Computed values

At the DFT-HSE06 level, the (010) surface of orthorhombic WYN3 in #26 (d_slab = 11.8 Å) shows a surface formation energy of 0.97 J m⁻².
At the PET-MAD-S 1.6 (machine-learned potential) level, monoclinic Sn2Ge3STe4 in #8 shows a bulk elastic modulus of 24 GPa.